First-principles data

Q: What does r2SCAN with half a core hole give for an O atom (of a hydroxyl; neighbours Zn at 2.05 Å (which has 5 O), In at 2.22 Å (6 O), In at 2.25 Å (6 O); H at 0.967 Å; 0.97 Å from the defect) at interstitial H (charge +1; as a hydroxyl; nearest metals Zn at 2.6 Å, In at 2.7 Å, In at 2.8 Å, Ga at 3.2 Å and Ga at 3.2 Å) in low-density a-InGaZnO4 (ρ = 5.53 g/cm³) (1 eV line broadening, absolute energy scale set by the measured peak of ZnO) (remark: not checked against measurements; a learned potential made the glass; includes a lasting rearrangement of the glass)?
A: The O K-edge σ_abs at peak 1 of 3 is 0.95 Mb, the cross section at the 2nd of 3 maxima in the O K-edge NEXAFS is 1.24 Mb and the photoabsorption cross-section σ at the 3rd of 3 O K-edge peaks is 0.52 Mb.